zirconium silicide ZrSi₂ [Cmcm], phosphorus trapped by the silicon vacancy, lowest-energy Si site
functional: r2SCAN+rVV10 on rescaled r2SCAN geometries
remark: not checked against measurements
log10 of the vacancy concentration per host atom required to trap 50% of the P at 100 °C: -54.2
log10 of the vacancy concentration per host atom required to trap 50% of the P at 400 °C: -30.0
log10 of the vacancy concentration per host atom required to trap 50% of the P at 800 °C: -18.8